Calculated properties

| crystal | system | functional | remark | intensity-weighted band center in the harmonic approximation [cm⁻¹] |
|---|---|---|---|---|
| clean Si(111)-2×2 with adatoms | band of the umbrella of GeH3 bonded to Si (2 modes per cell) at the reacting site after the step Ge2H6(g) → GeH3* + GeH3* (at an adatom and the nearest rest atom (bare Si and bare Si)), 1.5 nm² cell | DFT (PBEsol) | the product may have lower forms | 736 |